Computed values

We ran RPBE on the Σ19 [-111](532) symmetric tilt boundary in face-centred cubic Cu (remark: the same calculation in r2SCAN missed its lab check) and found that its GB energy is 0.766 J/m2.
When the (11-24)[1-100] symmetric tilt grain boundary in hcp Ru is calculated with r²SCAN (remark: this method missed its lab check), the GB energy is 1.985 J/m2 and the areal excess volume is 0.33 Å.
We ran PBEsol on the Σ3 (110) twist grain boundary in bcc Mo (remark: the same calculation in r2SCAN missed its lab check) and found that its GB energy is 0.621 J/m2.
We ran r²SCAN on the Σ85 (760)[001] symmetric tilt grain boundary in fcc Rh (remark: this method missed its lab check; a lower structure may exist; may depend on the cell's size) and found that its GB energy is 1.078 J/m2 and its volume expansion per unit grain boundary area is 0.15 Å.
We ran PBEsol on the Σ13 (320)/[001] symmetric tilt boundary in a bcc tungsten bicrystal (remark: the same calculation in r2SCAN missed its lab check) and found that its GB energy is 2.433 J/m2.